Computed values

[HISS] a Si dangling bond (backed by two Si and one O) near the interface of SiO2 on Si0.75Ge0.25(001) strained to Si, 0.7 Å into the Si0.75Ge0.25 from interface 2, total charge 0, reaction: Si-H + H′2 → Si-H′ + HH′ (remark: one path at one site in one model; the products have a lower arrangement; the same calculation in HSE06 missed its lab check): product-state energy referenced to the isolated neutral passivated defect and gaseous H2 = 0.85 eV